Formula	Symmetry	Case	Method	Remark	Result
ordered InAs0.5Sb0.5	Pmc21	-	PET-OMat-S (machine-learned potential)	-	formation energy per atom -0.2 eV per atom
B4PAs2Sb	R3m	-	HISS+SOC	-	calculated minimum direct band gap 2.686 eV; hole effective mass (harmonic mean over directions) 0.282 mₑ
Sn3VS6Se2	P2/m	Ga dopant on a Sn site (site 2 of 3), 1/6 substitution	r²SCAN	-	mean density of states in a window of roughly ±0.4 eV centred on EF 0.311 states/eV per atom; spin polarisation near the Fermi level 50.49 %; net magnetic moment of the simulation cell (spin only) 1.259 Bohr magnetons; largest atomic spin magnetic moment 1.040 Bohr magnetons
Al5Fe2Ti	I4/mmm	(100) face, 5.9 Å thick film	GGA-PBEsol	-	mean density of states in a window of roughly ±0.2 eV centred on EF 0.897 states/eV per atom; spin polarisation near the Fermi level -42.43 %; largest atomic spin magnetic moment 2.039 Bohr magnetons
Pd3AuP8	R-3	neutral Pd vacancy, 24-atom cell, from the pure elements	SevenNet-l3i5 (machine-learned potential)	-	E_form 3.1 eV
Sr2Cs2PAs	P4mm	Si dopant on an As site, x_Si = 25%	TPSS	-	calculated energy of the lowest unoccupied state relative to the highest occupied state 0.245 eV
ScSeCl	-	two-dimensional crystal	r²SCAN	-	EA 4.6 eV
Ga2NiCa	Cmcm	(001) face, 17.2 Å thick film	GGA-PBEsol	-	WF 4.1 eV
Si4C3Ge	Pmm2	P substituting for C (site 2 of 2), 1 in 12	r2SCAN+rVV10	doubtful: it includes the strain energy of another functional's geometry	energy of substitution 0.7 eV
η-carbide-type Cu2Ti4O	-	Zr dopant on a Ti site (6-fold site), 1/16 substitution	GGA-PBEsol	-	mean density of states in a window of roughly ±0.4 eV centred on EF 0.879 states/eV per atom; spin polarisation near the Fermi level -2.21 %; net magnetic moment of the simulation cell (spin only) 1.35 Bohr magnetons; largest atomic spin magnetic moment 0.085 Bohr magnetons
Bi2Ag2Ba	Cmme	Au dopant on a Bi site (5-fold site), 1/12 substitution	r²SCAN	-	energy of substitution 0.4 eV
FeMn5Ni6	C2/m	-	GGA-PBEsol	doubtful	mean density of states in a window of roughly ±0.4 eV centred on EF 1.387 states/eV per atom; spin polarisation near the Fermi level 4.29 %; largest atomic spin magnetic moment 2.320 Bohr magnetons; mixing enthalpy with respect to P2/m NiFe and P2/m NiMn 22.72 meV/atom